## Mg4SiGe (#166)
PET-OMAD-S (machine-learned potential) results
remark: without LO-TO splitting
maximum zone-center phonon frequency (no LO-TO splitting): 281 cm^-1

## In4P2AsSb (P3m1), at 1 GPa
r2SCAN meta-GGA results
remark: without LO-TO splitting
maximum zone-center phonon frequency (no LO-TO splitting): 325 cm^-1

## Ru2Nb (#71)
r2SCAN meta-GGA results
remark: without LO-TO splitting
maximum zone-center phonon frequency (no LO-TO splitting): 196 cm^-1

## Al2Ga3BAs6 (#156), (0001) plane strained biaxially by +0.8%
GFN1-xTB (tight binding) results
remark: without LO-TO splitting
maximum zone-center phonon frequency (no LO-TO splitting): 587 cm^-1

## D1a Ni4W, uniaxially strained by +2% along [100]
HSE06 hybrid DFT results
remark: without LO-TO splitting
maximum zone-center phonon frequency (no LO-TO splitting): 270 cm^-1

## Cd2GaZr (#139), constrained to the ZrGaTl2 lattice
PET-OMAD-S (machine-learned potential) results
remark: without LO-TO splitting
maximum zone-center phonon frequency (no LO-TO splitting): 161 cm^-1

## B3As2Sb (#115), constrained to the B3P2Sb lattice
PET-MAD-S 1.6 (machine-learned potential) results
remark: without LO-TO splitting
maximum zone-center phonon frequency (no LO-TO splitting): 820 cm^-1

## VAgGa2 (P4/mmm)
HSE06 hybrid DFT results
remark: without LO-TO splitting
maximum zone-center phonon frequency (no LO-TO splitting): 288 cm^-1

## Pt5Rh (#12), uniaxially strained by +1.2% along [100]
DFT (PBEsol) results
remark: without LO-TO splitting
maximum zone-center phonon frequency (no LO-TO splitting): 211 cm^-1

## V2AlC MAX phase (P63/mmc), -1% biaxial strain in the (11-20) plane
r2SCAN meta-GGA results
remark: without LO-TO splitting
maximum zone-center phonon frequency (no LO-TO splitting): 717 cm^-1

## Pb4SnSe3Te2 (R3m)
PET-OMAD-S (machine-learned potential) results
remark: without LO-TO splitting
maximum zone-center phonon frequency (no LO-TO splitting): 146 cm^-1

## CdMg3STe3 (R3m)
PBEsol+U+SOC results
remark: without LO-TO splitting
maximum zone-center phonon frequency (no LO-TO splitting): 299 cm^-1

## Si5C2Ge3 (#160), pressure: 2 GPa
r2SCAN meta-GGA results
remark: without LO-TO splitting
maximum zone-center phonon frequency (no LO-TO splitting): 753 cm^-1

## Zn4BeSSe4 (#160), constrained to the BeCd4SSe4 lattice
DFT (PBEsol) results
remark: without LO-TO splitting
maximum zone-center phonon frequency (no LO-TO splitting): 423 cm^-1

## InNiPdCd (#216)
HSE06 hybrid DFT results
remark: without LO-TO splitting
maximum zone-center phonon frequency (no LO-TO splitting): 167 cm^-1

## Cu2PbTe3 (Imm2)
DFT (PBEsol) results
remark: without LO-TO splitting
maximum zone-center phonon frequency (no LO-TO splitting): 186 cm^-1

## B3NP2 (Imm2)
r2SCAN meta-GGA results
remark: without LO-TO splitting
maximum zone-center phonon frequency (no LO-TO splitting): 958 cm^-1

## MoAu2Cu (P4mm)
DFT (PBEsol) results
remark: without LO-TO splitting
maximum zone-center phonon frequency (no LO-TO splitting): 232 cm^-1

## NiPt3Ti4Ge4 (#160)
r2SCAN meta-GGA results
remark: without LO-TO splitting
maximum zone-center phonon frequency (no LO-TO splitting): 307 cm^-1

## MnMgC2O6 (#148), (10-10) plane strained biaxially by -0.5%
r2SCAN meta-GGA results
remark: without LO-TO splitting
maximum zone-center phonon frequency (no LO-TO splitting): 1446 cm^-1

## Y2H2SeS3 (#6), uniaxially strained by -1.5% along [010]
PET-OMat-S+D3(BJ) (machine-learned potential) results
remark: without LO-TO splitting
maximum zone-center phonon frequency (no LO-TO splitting): 2565 cm^-1

## Al3GaN3P (#38)
vdW-DF3-opt2 results
remark: without LO-TO splitting
maximum zone-center phonon frequency (no LO-TO splitting): 590 cm^-1

## GaInLi2O4 (#82)
HSE06 hybrid DFT results
remark: without LO-TO splitting
maximum zone-center phonon frequency (no LO-TO splitting): 675 cm^-1

## Mg2BaP2 (#164)
DFT (PBEsol) results
remark: without LO-TO splitting
maximum zone-center phonon frequency (no LO-TO splitting): 302 cm^-1